First-principles data

When solid Bi2(Et)4Te (molecular crystal, space group P43212, 4 formula units per primitive cell) is calculated with PBE0-D4//rev-vdW-DF2 (remark: the same calculation in rev-vdW-DF2 missed its lab check on differences between like compounds), the electronic energy change on sublimation (no vibrational terms) is 136.8 kJ/mol, the enthalpy of sublimation at 298 K is 133.3 kJ/mol and the dispersion component (D4) of the static energy of sublimation is 124.9 kJ/mol.
When an O atom (bonded to 2 Al at 1.74 to 1.76 Å with an angle of 112°; 3.4 Å from the defect's centre; 4.8 Å into the amorphous Al2O3 from the other interface) at an O vacancy (charge 0; 5.1 Å into the amorphous Al2O3 from the interface) in a stack of amorphous HfO2/amorphous Al2O3 heterostructure is calculated with hybrid DFT (HSE06) (remark: one small model of the interface), the ground-state O partial charge from intrinsic atomic orbitals is -0.90 e.
When an O vacancy near the interface of orthorhombic HfO2(100) on amorphous SiO2 (3.3 Å into the amorphous SiO2 from interface 2, at a site bonded to 2 Si) is calculated with HISS (remark: one site in one model; the same calculation in HSE06 missed its lab check), the effective correlation energy U_eff at charge state +1 is -1.42 eV.
We ran RPBE on an isolated Ni adatom on Ta(110) under 3% biaxial compressive strain (remark: not checked against measurements) and found that its lowest-barrier direction's hop activation energy is 0.443 eV.
We ran LDA on PBEsol geometries on germanium atoms randomly occupying tungsten lattice sites in W (Im-3m) (6.0 per 100 lattice sites) and found that its Fermi-level DOS per atom is 0.44 states/(eV atom).
When dissociation of adsorbed Rh(CH2CHCHCH) into Rh* and CH2CHCHCH* on Rh(100) is calculated with rev-vdW-DF2 (remark: this method missed its lab check), the intrinsic activation energy of the surface step, from the adsorbed reactant is 0.30 eV.
When the reaction PH3(g) → PH2* + H* (dissociative adsorption; PH2 goes to the Ga atom and H to the As atom) at two bonded surface atoms (bare Ga and bare As) on clean GaAs(110), strained by −3.0% in its plane (1.27 nm² cell) is calculated with transition-state theory on RPBE//r²SCAN+rVV10 (remark: r2SCAN+rVV10 missed its lab check on barriers), the log10 r (r in s⁻¹ per free site), from the gas phase at 1 Torr and 400 °C is -7.2, the log10 r (r in s⁻¹ per free site), from the gas phase at 1 Torr and 550 °C is -5.4 and the log10 r (r in s⁻¹ per free site), from the gas phase at 1 Torr and 700 °C is -4.1.
We ran hybrid DFT (HSE06) on N on O's site next to Y on Hf's site in monoclinic HfO2 (P21/c) (charge -1, spin 1/2, on the O site with 4 Hf at a mean 2.20 Å, about C1 symmetry, nucleus: Hf with 6 O at 2.06 to 2.24 Å and 1 N at 2.22 Å, 2.22 Å from the atom with the most spin) (remark: this charge is never the stable one) and found that its Voronoi spin population of the atom is -0.007 electrons, its PAW-sphere s spin population of the atom is -0.001 electrons, its p-projected spin magnetization within the atom's PAW sphere is -0.001 electrons and its d contribution to the site's PAW-sphere spin magnetisation is -0.008 electrons.
We ran LAK with a full core hole on r²SCAN geometries on an O atom (neighbours Zn at 1.93 Å (which has 4 O), Zn at 1.98 Å (4 O), Zn at 2.03 Å (4 O), In at 2.25 Å (5 O)) in amorphous oxide of In and Zn in the atomic ratio 1:3 (defect-free, quenched sample 7, 1 eV broadening, energy scale calibrated to ZnO's measured peak) (remark: such values missed their lab check; a learned potential made the glass) and found that its O K-edge onset energy (σ = 0.25 Mb) is 531.92 eV, its spectral centroid Ec of the oxygen K-edge absorption in the range 528 to 548 eV is 538.33 eV, its O K-edge XAS peak position (1st of 5 peaks) is 534.4 eV, its hν at the 2nd of 5 O K-edge absorption maxima is 536.2 eV, its hν at O K-edge XAS peak 3 of 5 is 539.2 eV and its 4th peak energy in O K-XANES (of 5 peaks) is 544.5 eV.
We ran RPBE on titanium impurity diffusion along the Σ7 [-111](321) STGB of FCC aluminum (remark: the same calculation in r2SCAN missed its lab check; metastable, as the host can rebuild around the defect) and found that its migration barrier of the Ti_Al–V_Al complex in the [-111] direction is 1.03 eV and its migration barrier of the Ti_Al–V_Al complex in the [1-45] direction is 1.03 eV.
When the SiH(CH3)3 adsorbate on Ru(0001) precovered with acetylacetonate (acac) at an areal density of 2.5 nm⁻² (1.59 nm² cell, acac: acetylacetonate) is calculated with rev-vdW-DF2 (remark: this method missed its lab check on clean surfaces), the E_ads (negative if bound) is -0.45 eV.
When F on O's site next to Zn on Al's site in α-Al2O3 (R-3c) (charge +1, spin 1/2, about C1 symmetry, nucleus: O with 3 Al at 1.91 to 2.00 Å, with the most spin) is calculated with hybrid DFT (HSE06), the ¹⁷O A-tensor eigenvalue of smallest magnitude is 61.9 MHz, the ¹⁷O A-tensor eigenvalue of intermediate magnitude is 62.0 MHz, the ¹⁷O HFC principal value Aii (greatest in magnitude) is -271 MHz and the A_iso^core(¹⁷O) is 93.7 MHz.